With HSE06 on r2SCAN geometries, we obtain for Sc on Si's site at the C core of the basal 90° Shockley partial in SiC (P63mc) (4H polytype, Burgers vector 1/3⟨1-100⟩, line along ⟨11-20⟩, glide plane (0001), core structure: glide set, with the double-period reconstruction, one defect per 12.3 Å of line) (remark: the same calculation in r2SCAN missed its lab check in Si) a segregation energy to the dislocation for charge state -1, sign chosen so that positive means attraction of 1.21 eV and a segregation energy to the dislocation for charge state 0, sign chosen so that positive means attraction of 2.00 eV.